r2SCAN meta-GGA run on hexagonal NbGaS2 (#187) finished: (ρλ)_max (worst transport axis) = 32.1 ×10⁻¹⁶ Ω m²
r2SCAN meta-GGA run on V4W4Mo3 (I4/mmm) finished: (ρλ)_max (worst transport axis) = 11.6 ×10⁻¹⁶ Ω m²